Within GFN1-xTB (tight binding), Sb substituting for Si (site 4 of 4) in SnSi4Ge5 (Cm) (1 in 12) is found to have a near-Fermi-level density of states (DOS, window half-width ≈ 0.4 eV) of 0.152 states/eV per atom.
A sheet of MoSeTe (C2/m) (1 layer) was studied in HSE06@PBE, where its theoretical E_g (direct) equals 1.662 eV.
chalcopyrite MgSnP₂ was studied in PBE+D3, where its enthalpy of formation equals -0.35 eV per atom.
Within HSE06@PBE, ferroelectric LiNbO₃ is found to have a theoretical E_g (direct) of 5.483 eV. As measured, LiNbO3 (R3c) has a smallest direct gap of 3.9 eV (single crystal, 298 K, direct transition).
Within DFT (LDA), the (112̄0) face of cadmium tin arsenide CdSnAs₂ (R3̄m) (6.0 Å film) is found to have a near-Fermi-level density of states (DOS, window half-width ≈ 0.2 eV) of 0.810 states/eV per atom.
Within DFT-r2SCAN, the (0001) face of geikielite (MgTiO₃) (18.7 Å film) is found to have a surface energy γ of 2.13 J m-2.
Within PBE0@PBE, the (110) face of LiSi₂N₃ (Cmc2₁) (9.2 Å film) is found to have an ionization energy of 6.71 eV.
Within DFT-PBE, CoPt2Ni (Pmmm) is found to have a K_0 of 219 GPa.
Within PET-OMat-S (machine-learned potential), the Li-Ca-Ag compound Li₂CaAg₃ (P3̄m1) is found to have a polycrystalline shear modulus in the Voigt-Reuss-Hill approximation of 15.57 GPa, an E_Hill of 40.92 GPa, a maximum zone-centre vibrational frequency of the computational cell of 334.5 1/cm, a Poisson's ratio (Voigt–Reuss–Hill average) of 0.314, a longitudinal wave velocity of the polycrystalline aggregate of 3.328 km s⁻¹ and a polycrystalline transverse sound velocity of 1.733 km s⁻¹.
SiGe3N4O2 (P1) was studied in WC (remark: doubtful: it includes the strain energy of another functional's geometry), where its alloy formation enthalpy from the Cmc21 parent compounds Ge₂N₂O and Si₂N₂O equals 1.346 meV atom⁻¹.
Within DFT-PBE, a sheet of Hf4PtS8Te2 is found to have an ionization energy of 5.02 eV.
Within PET-OMAD-S (machine-learned potential), Ga₂Al₂N₂AsP (P2) is found to have a volume per atom of 15.6 Å^3/atom.